{"compound": "CeAg2UO2Te2", "space_group": "P4mm", "method": "DFT (r2SCAN)", "nearest neighbours (U–O) [Å]": 2.38, "nearest neighbours (Ce–O) [Å]": 2.40, "nearest neighbours (Ag–Te) [Å]": 2.90}
{"compound": "RbAlThS4", "space_group": "P21/m", "method": "r²SCAN+rVV10", "nearest neighbours (Al–S) [Å]": 2.20, "nearest neighbours (Th–S) [Å]": 2.79, "nearest neighbours (Rb–S) [Å]": 3.25}
{"compound": "La6P3TeSe2", "space_group": "C2/m", "method": "r²SCAN+rVV10", "elastic constant (C46) [GPa]": -10.8}
{"compound": "RbBiCr2O8", "space_group": "Pnna", "method": "DFT (r2SCAN)", "electron density of states mass [m_e]": 3.7, "effective density of conduction states at 300 K [per cm³]": 1.8e+20, "distance to the next conduction band [eV]": 0.00, "hole mass [m_e]": 3.6, "hole density of states mass [m_e]": 3.7, "effective density of valence states at 300 K [per cm³]": 1.8e+20}
{"compound": "NdPd2Ge", "space_group": "Pnma", "method": "DFT (r2SCAN)", "width of hyperbolic range [eV]": 0.00, "mean interband ε2 from 800 to 2500 nm": 32}
{"compound": "ScZnSb2", "space_group": "Cm", "method": "DFT (r2SCAN)", "field gradient Vzz (Sc) [×10²¹ V/m²]": 0.81, "field gradient's asymmetry (Sc)": 0.46, "quadrupole coupling size (Sc) [MHz]": 4.30, "highest NQR line (Sc) [MHz]": 0.901, "field gradient Vzz (Zn) [×10²¹ V/m²]": -3.49, "field gradient's asymmetry (Zn)": 0.04}
{"compound": "K2Sc2TeS6", "space_group": "C2/m", "method": "r²SCAN+rVV10", "bulk modulus [GPa]": 42}
{"compound": "Ca2InGa2", "space_group": "Cmmm", "method": "DFT (r2SCAN)", "energy of formation [eV/atom]": -0.53}
{"compound": "KGaSe3", "space_group": "P1", "method": "r²SCAN+rVV10 shifted to the HSE06 gap", "refractive index at 589 nm (at 37° from c)": 2.23, "refractive index at 589 nm (at 17° from b)": 2.38, "refractive index at 589 nm (at 31° from a)": 2.55}
{"compound": "GaSbO3", "space_group": "Cc", "method": "DFT (r2SCAN)", "calculated least direct gap with spin-orbit coupling [eV]": 2.73}
{"compound": "MgMnFe2C", "space_group": "P4/mmm", "method": "DFT (r2SCAN)", "electrons per atom (filled shells, Mn 3d)": 5.7, "band centre from the Fermi level (filled shells, Mn 3d) [eV]": -2.81, "electrons per atom (filled shells, Fe 3d)": 6.7, "band centre from the Fermi level (filled shells, Fe 3d) [eV]": -2.74, "electrons per atom (filled shells, C 2p)": 3.7, "band centre from the Fermi level (filled shells, C 2p) [eV]": -4.99}
{"compound": "BaSnAs2", "space_group": "I-42d", "method": "r²SCAN+rVV10", "field gradient Vzz (As) [×10²¹ V/m²]": -16.1, "field gradient's asymmetry (As)": 0.99, "quadrupole coupling size (As) [MHz]": 121, "highest NQR line (As) [MHz]": 69.6}
{"compound": "CaGd2O4", "space_group": "Fd-3m", "method": "DFT (r2SCAN)", "bulk modulus [GPa]": 114}
{"compound": "ordered Sr1.5Ca1.5Pd2", "space_group": "Amm2", "method": "DFT (r2SCAN)", "colour CIELAB (L*)": 77, "colour CIELAB (a*)": 1, "colour CIELAB (b*)": 5, "colour CIELAB (C*)": 5}
{"compound": "Ba2AlSbO6", "space_group": "Fm-3m", "method": "DFT (r2SCAN)", "mean electron mass [m_e]": 0.29}
{"compound": "Mg2PdAu", "space_group": "Fm-3m", "method": "DFT (r2SCAN)", "unscreened plasma energy of free electrons [eV]": 8.20, "lowest plasmon [eV]": 14.04, "plasmonic quality −ε1/ε2 at 633 nm": 1.8, "sunlight absorbed by an opaque piece [%]": 19, "daylight through a 10 nm film [%]": 37, "mean interband ε2 from 800 to 2500 nm": 18}